| Formula | Space group | System | experiment | Method | Result |
|---|---|---|---|---|---|
| GaAl₂CrS₆ | No. 15 | 300 K | - | r2SCAN meta-GGA | median mean free path of heat-carrying phonons 81 nm; median v_g (heat carriers) 3.8 km s⁻¹; median τ_ph (heat carriers) 20 ps |
| PbPdO₂ (lead palladium oxide) | No. 74 | - | - | r2SCAN meta-GGA | closest Pd–O contact distance 2.04 Å; closest Pb–O contact distance 2.35 Å |
| LiNbO3-type ZnTiO3 | R3c | electrons | - | r²SCAN with spin–orbit coupling | thermoelectric power (TEP) at 300 K with doping of 1e+18 per cubic centimetre -811 μV/K; thermoelectric power (TEP) at 300 K with doping of 1e+19 per cubic centimetre -613 μV/K; thermoelectric power (TEP) at 300 K with doping of 1e+20 per cubic centimetre -415 μV/K; thermoelectric power (TEP) at 300 K with doping of 1e+21 per cubic centimetre -223 μV/K |
| Ag2HfS3 | Cmce | - | - | r2SCAN meta-GGA | clamped-ion dielectric permittivity ε(∞) 8.99; ε_ionic 12.0; refraction index 3.00; Δn 0.220; sub-bandgap reflectance 0.250; optical polarizability 21.2 Å³ per formula unit |
| Bi₂ZnF₈ | No. 12 | electrons in the conduction band | - | HSE06 with spin–orbit coupling | thermoelectric power (TEP) at 300 K with doping of 1e+18 per cubic centimetre -663 μV/K; thermoelectric power (TEP) at 300 K with doping of 1e+19 per cubic centimetre -465 μV/K; thermoelectric power (TEP) at 300 K with doping of 1e+20 per cubic centimetre -267 μV/K; thermoelectric power (TEP) at 300 K with doping of 1e+21 per cubic centimetre -85 μV/K |
| Sc₅Ni₄Ga | No. 123 | - | - | r2SCAN meta-GGA | ħΩ_p 5.2 eV; root-mean-square Fermi velocity 0.52 ×10⁶ m/s; logarithmic average phonon frequency ω_log 13 meV; coupling-weighted RMS phonon energy 17 meV; EPC constant λ × second moment of the phonon energy ⟨ω²⟩ 100 meV²; phonon energy at 50% of the integrated e-ph coupling strength λ 12 meV |
| diamond-cubic Ge | Fd-3m | - | linear thermal expansion coefficient = 6.1 10⁻⁶/K (cubic) | r2SCAN meta-GGA | average linear CTE at 100 K 2.8 ppm/K; average linear CTE at 200 K 5.6 ppm/K; average linear CTE at 300 K 6.4 ppm/K; average linear CTE at 400 K 6.7 ppm/K; average linear CTE at 500 K 6.9 ppm/K; average linear CTE at 700 K 7.0 ppm/K |
| T′-Nd2CuO4 | I4/mmm | at 300 K | - | r2SCAN meta-GGA | median mean free path of heat-carrying phonons 13 nm; median v_g (heat carriers) 3.1 km s⁻¹; median τ_ph (heat carriers) 5.4 ps |